[B3LYP-D4/C-PCM with no outer waters] [Al(CH₃O₃S)(H₂O)₅]²⁺ dissolved in water, octahedral, singlet, ligand bound by 1 sulfuryl O; ligand, in any protonation state: methanesulfonate: bond length from Al to the ligand's sulfuryl O = 1.858 Å, shortest bond length from Al to water = 1.897 Å, longest bond length from Al to water = 1.924 Å